| compound | space group | case | functional | result |
|---|---|---|---|---|
| Pt₂NiZn | No. 139 | spins ferromagnetic | HISS | density of states within about 0.4 eV of the Fermi energy 0.194 states/eV per atom; degree of spin polarisation around E_F -1.59 %; highest spin moment of any atom 1.416 Bohr magnetons |
| AuCuIn₂Sb₄ | No. 156 | - | r²SCAN | average volume per atom 25.3 Å³/atom |